isolated Pt(ads) at step B (triangular microfacet) of Au(111) was studied in transition-state theory on r²SCAN+rVV10 (remark: this method missed its lab check on barriers; the adatom is metastable, as it's lower once it enters or rearranges the surface), where its terrace site-to-site jump frequency per path at 25 °C equals 1.4e+10 s⁻¹ and its terrace site-to-site jump frequency per path at 100 °C equals 3.7e+10 s⁻¹.

Within transition-state theory on r²SCAN+rVV10, isolated Ag(ads) at step B (triangular microfacet) of Re(0001) (remark: this method missed its lab check on barriers) is found to have a terrace site-to-site jump frequency per path at 25 °C of 3.8e+10 s⁻¹.

Within transition-state theory on PBEsol, a single Ir adatom at a close-packed step on vicinal V(110) (remark: the same calculation in r2SCAN+rVV10 missed its lab check on barriers) is found to have a terrace site-to-site jump frequency per path at 25 °C of 56000 s⁻¹, a terrace site-to-site jump frequency per path at 100 °C of 1.7e+06 s⁻¹, a terrace site-to-site jump frequency per path at 250 °C of 8.5e+07 s⁻¹ and a terrace site-to-site jump frequency per path at 400 °C of 7.4e+08 s⁻¹.

isolated Al(ads) at step B (triangular microfacet) of Os(0001) was studied in transition-state theory on r²SCAN+rVV10 (remark: this method missed its lab check on barriers), where its terrace site-to-site jump frequency per path at 25 °C equals 7e+07 s⁻¹, its terrace site-to-site jump frequency per path at 100 °C equals 6.4e+08 s⁻¹, its terrace site-to-site jump frequency per path at 250 °C equals 8e+09 s⁻¹ and its terrace site-to-site jump frequency per path at 400 °C equals 3.3e+10 s⁻¹.

Within transition-state theory on RPBE with r²SCAN+rVV10's prefactor, a single Ni adatom at a B step (with a triangular microfacet) of Ir(111) (remark: the same calculation in r2SCAN+rVV10 missed its lab check on barriers) is found to have a terrace site-to-site jump frequency per path at 25 °C of 1.4e+09 s⁻¹, a terrace site-to-site jump frequency per path at 100 °C of 6.5e+09 s⁻¹, a terrace site-to-site jump frequency per path at 250 °C of 3.7e+10 s⁻¹ and a terrace site-to-site jump frequency per path at 400 °C of 9.7e+10 s⁻¹.

a single Bi adatom at a B step (with a triangular microfacet) of Zn(0001) was studied in transition-state theory on PBEsol with r²SCAN+rVV10's prefactor (remark: the same calculation in r2SCAN+rVV10 missed its lab check on barriers; the adatom is metastable, as it's lower once it enters or rearranges the surface; only a scale, as the barrier is under 3 kT), where its terrace site-to-site jump frequency per path at 25 °C equals 1.7e+11 s⁻¹, its terrace site-to-site jump frequency per path at 100 °C equals 2.6e+11 s⁻¹, its terrace site-to-site jump frequency per path at 250 °C equals 4.1e+11 s⁻¹ and its terrace site-to-site jump frequency per path at 400 °C equals 5.2e+11 s⁻¹.

the Sn monomer at an A step (square microfacet) on Pd(111) was studied in transition-state theory on RPBE with PBEsol's prefactor (remark: the same calculation in r2SCAN+rVV10 missed its lab check on barriers; the slab's magnetism may be an artefact), where its terrace site-to-site jump frequency per path at 25 °C equals 2.3e+10 s⁻¹ and its terrace site-to-site jump frequency per path at 100 °C equals 5.5e+10 s⁻¹.

Within transition-state theory on r²SCAN+rVV10, isolated Mn(ads) at step B (triangular microfacet) of Ag(111) (remark: this method missed its lab check on barriers; only a scale, as the barrier is under 3 kT) is found to have a terrace site-to-site jump frequency per path at 25 °C of 3.1e+11 s⁻¹, a terrace site-to-site jump frequency per path at 100 °C of 4.3e+11 s⁻¹, a terrace site-to-site jump frequency per path at 250 °C of 6.3e+11 s⁻¹ and a terrace site-to-site jump frequency per path at 400 °C of 7.8e+11 s⁻¹.

isolated Sn(ads) at step B (triangular microfacet) of Rh(111) was studied in transition-state theory on PBEsol (remark: the same calculation in r2SCAN+rVV10 missed its lab check on barriers), where its terrace site-to-site jump frequency per path at 25 °C equals 9.3e+09 s⁻¹ and its terrace site-to-site jump frequency per path at 100 °C equals 2.6e+10 s⁻¹.

Within transition-state theory on RPBE with PBEsol's prefactor, the Ti monomer at an A step (square microfacet) on Hf(0001) (remark: the same calculation in r2SCAN+rVV10 missed its lab check on barriers; the slab's magnetism may be an artefact; only a scale, as the barrier is under 3 kT) is found to have a terrace site-to-site jump frequency per path at 250 °C of 2e+11 s⁻¹ and a terrace site-to-site jump frequency per path at 400 °C of 3.2e+11 s⁻¹.